Simulation summary

(130) twin boundary in TiSi2 with the C54 structure, cell axes named in order of increasing length, a, b, c
functional: r²SCAN
shortest Si-Si contact: 2.39 Å
shortest Si–Ti interatomic distance: 2.46 Å
shortest Ti-Ti contact: 3.07 Å

cobalt disilicide (CoSi2) (No. 225), fluorite-type structure, under a constant hydrostatic pressure of 8 GPa, in shear on (001) along [110], other stresses relaxed, stress and strain counted from the hydrostatic state
functional: r²SCAN
remark: past the first instability in r2SCAN
shortest Si–Si bond length at peak stress among bonds present in the unstrained crystal: 2.37 Å
maximum Si-Si distance at maximum stress among pairs that are neighbors at zero strain: 3.04 Å
shortest Co–Si bond length at peak stress among bonds present in the unstrained crystal: 2.16 Å
maximum Co–Si bond length at peak stress (bonds as defined in the unstrained crystal): 2.61 Å

molybdenum disilicide (MoSi2) (No. 139), C11b structure, under hydrostatic tensile stress
functional: r²SCAN
shortest Si–Si bond length at peak stress among bonds present in the unstrained crystal: 2.67 Å
maximum Si-Si distance at maximum stress among pairs that are neighbors at zero strain: 3.06 Å
shortest Mo–Si bond length at peak stress among bonds present in the unstrained crystal: 2.87 Å
maximum Mo–Si bond length at peak stress (bonds as defined in the unstrained crystal): 3.04 Å

Σ3 (441)_1/(225)_2 ATGB (rotation axis [1-10]) in diamond-cubic Si
functional: r²SCAN
minimum Si-Si separation: 2.31 Å